Compound; Space group; System; Functional; Theoretical gap between the highest occupied and lowest unoccupied levels [eV]; Total spin magnetic moment of the cell [μ_B]; Largest on-site spin moment [μ_B]
Ca4NiO6; R-3c, rhombohedral; Sc atom occupying a Ca lattice site (Sc_Ca) (8-fold site), with 12.5% scandium; HSE06; 2.145; 1; 0.888